{"compound": "calcium iron titanium oxide (CaFe3Ti4O12)", "space_group": "#146", "method": "r²SCAN+U, with HSE06's ε∞", "max. Gamma-point phonon frequency (incl. LO/TO splitting) [cm^-1]": 785, "maximum principal refractive index n_max": 2.41}
{"compound": "Ti2O3", "space_group": "Pbca", "method": "r²SCAN+U, with HSE06's ε∞", "max. Gamma-point phonon frequency (incl. LO/TO splitting) [cm^-1]": 740}
{"compound": "SrMn(CO3)2", "space_group": "#176", "method": "r²SCAN+U, with HSE06's ε∞", "max. Gamma-point phonon frequency (incl. LO/TO splitting) [cm^-1]": 1569, "inverse effective dielectric constant (1/ε_∞ − 1/ε_0)": 0.258}
{"compound": "nickel niobium vanadium oxide (NiNbVO6)", "space_group": "#12", "method": "r²SCAN, with HSE06's ε∞", "max. Gamma-point phonon frequency (incl. LO/TO splitting) [cm^-1]": 906, "static birefringence": 2.31}
{"compound": "Ca4Al3CrSiBO14", "space_group": "P1", "method": "r²SCAN+U, with HSE06's ε∞", "max. Gamma-point phonon frequency (incl. LO/TO splitting) [cm^-1]": 1109}
{"compound": "Na6Fe3(PO4)4", "space_group": "#2", "method": "r²SCAN+U, with HSE06's ε∞", "max. Gamma-point phonon frequency (incl. LO/TO splitting) [cm^-1]": 1141}
{"compound": "yttrium iridium oxide (Y2IrO6)", "space_group": "#14", "method": "r²SCAN, with HSE06's ε∞", "max. Gamma-point phonon frequency (incl. LO/TO splitting) [cm^-1]": 733, "static birefringence": 0.37}
{"compound": "β-FeSO4", "method": "r²SCAN+U, with HSE06's ε∞", "max. Gamma-point phonon frequency (incl. LO/TO splitting) [cm^-1]": 1239, "negative-permittivity bandwidth in the 770–1250 cm⁻¹ range [cm^-1]": 55}
{"compound": "thallium iron fluoride (TlFeF4)", "space_group": "#11", "method": "r²SCAN+U, with HSE06's ε∞", "max. Gamma-point phonon frequency (incl. LO/TO splitting) [cm^-1]": 612, "static birefringence": 0.87}
{"compound": "columbite-type MnV2O6", "method": "r²SCAN+U, with HSE06's ε∞", "max. Gamma-point phonon frequency (incl. LO/TO splitting) [cm^-1]": 900, "maximum principal refractive index n_max": 2.68}
{"compound": "silver copper oxide (Ag2CuO4)", "space_group": "#14", "method": "r²SCAN+U, with HSE06's ε∞", "max. Gamma-point phonon frequency (incl. LO/TO splitting) [cm^-1]": 639}
{"compound": "AlNb4V3O16", "space_group": "Pmm2", "method": "r²SCAN+U, with HSE06's ε∞", "max. Gamma-point phonon frequency (incl. LO/TO splitting) [cm^-1]": 845, "maximum principal refractive index n_max": 2.34}